{"compound": "clean Ru(0001)", "system": "surface Ru atom (bonded to 9 Ru, and to Br of the adsorbate; level with the adsorbate-free surface's top heavy atom; one of 3 alike) beside reacted HBr (split into Br (on Ru) and H (on Ru)), adsorbed at a surface density of 0.99 × 10¹⁴ per cm²", "method": "r2SCAN ΔSCF on r2SCAN+rVV10 geometries", "remark": "other products may be lower", "Ru 3d5/2 core-level binding energy (CLBE, Fermi-level reference, aligned to one measured peak) [eV]": 279.67, "ΔEB(Ru 3d5/2) relative to the substrate line [eV]": -0.33, "initial-state contribution to the substrate-referenced ruthenium 3d5/2 binding-energy shift [eV]": -0.27, "final-state term of ΔEB(Ru 3d5/2) relative to the substrate peak [eV]": -0.06}